YCu9Sn2 [P4/mbm], (001) surface by DFT-r2SCAN (remark: on the Cu side of (001), next to Cu) -> dissociation barrier of adsorbed H2 (r2SCAN) 0.49 eV, r2SCAN H2(g) dissociative chemisorption barrier 0.208 eV, dissociative chemisorption energy of H2 with fragments on neighbouring sites at the r²SCAN level -0.49 eV, DFT-r2SCAN transition-state energy for bond cleavage in H2 0.21 eV
Ni5Pt [Cmmm] by DFT-r2SCAN -> average formation energy E_f for a vacancy set 1.21 eV
Nb2PdTe6 [C2/m, no. 12] by r²SCAN+rVV10 -> single-layer E_vac − E_VBM (E_vac − EF for a metal) 5.19 eV, vacuum level offset ΔE_vac between the two sides of an isolated layer 0.00 eV, computed band gap increase from bulk to freestanding monolayer 0.00 eV, 2D magnetization M2D of a freestanding layer 0 μB per nm², E_exfol 28.8 meV/Å²
Ir3Si5 [P21/c] by DFT-r2SCAN -> volumetric mass density 10.07 g/cc, energy above the convex hull of competing phases -48 meV atom⁻¹, cohesive energy 6.25 eV per atom; vs experiment: density 10.17 g/cm³ (monoclinic)